| formula | symmetry | method | lightness in the CIE L*a*b* color space | a* value | CIELAB yellow-blue coordinate b* | metric chroma C*ab |
|---|---|---|---|---|---|---|
| Al4Ag6Y | P-6m2 | r2SCAN | 82 | -1 | 5 | 5 |
| SbN2Se2 | C2/m | r²SCAN+rVV10 | 58 | 4 | -6 | 7 |
| ZrIn5 | P4/mmm | r2SCAN | 90 | -2 | -3 | 4 |
| InZnPdIr | Pmmm | r2SCAN | 78 | 0.00 | 5 | 5 |
| AlGa2Zn6 | P-1 | r2SCAN | 93 | 0.00 | -1 | 1 |
| SnMoTi2 | P4/mmm | r2SCAN | 79 | 1 | 4 | 4 |
| ZnHf4C3 | P6_3/mmc | r2SCAN | 67 | 7 | -3 | 8 |
| NiCu3S4 | I-42m | r2SCAN | 83 | 1 | 47 | 47 |
| AgCuCa4 | C2/c | r2SCAN | 89 | -3 | 9 | 9 |
| ZnRu5Nb4 | P4/mmm | r2SCAN | 80 | 1 | -3 | 3 |
| Sr2Ca2Mg3 | Cmmm | r2SCAN | 80 | -1 | 2 | 2 |
| LaMgAg2 | R-3m | r2SCAN | 80 | 2 | 8 | 9 |
| Pt2Mg3 | C2/m | r2SCAN | 86 | 2 | 4 | 4 |
| Ga2Sr3Si4 | C2/m | r2SCAN | 74 | 0.00 | -2 | 2 |
| Al2ZnNi5 | I4/mmm | r2SCAN | 80 | 0.00 | 6 | 6 |
| ordered MgHf0.5Ti0.5Rh2 | P4/mmm | r2SCAN | 70 | 7 | -9 | 11 |
| Fe | P63/mmc | r2SCAN | 78 | 2 | -2 | 3 |
| IrY2Se | R-3m | r2SCAN | 71 | -3 | 14 | 14 |
| Sn2CuSrSe4 | Cmcm | r²SCAN+rVV10 | 67 | -3 | -8 | 9 |
| Zn2RuBaGe | P4/mmm | r2SCAN | 69 | 2 | -2 | 2 |
| La4Sn2O | I4/mmm | r2SCAN | 71 | -1 | 1 | 1 |
| Pd4Sc3Ge4 | Immm | r2SCAN | 76 | 1 | 1 | 2 |
| Nb5W4Mn | P4/mmm | r2SCAN | 80 | 2 | 2 | 2 |
| RhPt2S6 | C2/m | r²SCAN+rVV10 | 68 | 2 | -4 | 5 |